{"compound": "Cu2GaBSe4", "space_group": "Ama2, orthorhombic", "system": "fixed Cu2InBSe4 cell", "method": "r2SCAN", "mean distance to the nearest neighbour [Å]": 2.236, "mean distance from the Ga site to its 4 nearest neighbours [Å]": 2.487}
{"compound": "TaCo6Ti5", "space_group": "Cmmm, orthorhombic", "method": "r2SCAN+rVV10", "formation energy [eV per atom]": -0.39}
{"compound": "Fe2AgGa3", "space_group": "P4/mmm", "method": "optPBE-vdW", "net magnetic moment [μB per atom]": 0.14}
{"compound": "La2NTeF", "space_group": "C2/m, monoclinic", "method": "r2SCAN", "mean electron effective mass [electron masses]": 1.17}
{"compound": "Pu2Rh2In", "space_group": "P4/mbm", "method": "PBEsol+SOC", "density of states within about 0.2 eV of the Fermi level [states/eV per atom]": 2.364, "largest spin moment on one atom [μB]": 4.411, "largest orbital moment on one atom, in size [μB]": 2.519}
{"compound": "ordered Sn0.3Ge0.4Si0.3", "space_group": "Imm2, orthorhombic", "method": "PBEsol", "volume [Å³ per atom]": 25.2}
{"compound": "VS", "space_group": "Fm-3m, cubic", "method": "r2SCAN", "remark": "not the ground state", "net magnetic moment [μB per atom]": 1.50}
{"compound": "C20H12F2N4O4", "space_group": "Cc, monoclinic", "method": "r2SCAN+D3(BJ)", "remark": "doubtful: the cells may differ in a second way, such as a distortion that only some of them made, so their differences needn't come from the stated change", "mean electron effective mass [electron masses]": 5.21}